As1 Ga3 Mo3 Si2 (201̄) surface (C2); r²SCAN; non-dissociative H₂ adsorption energy with the r2SCAN functional -0.66 eV
Nb4 S4 V1 (110) surface (I4/m); r²SCAN; non-dissociative H₂ adsorption energy with the r2SCAN functional -0.28 eV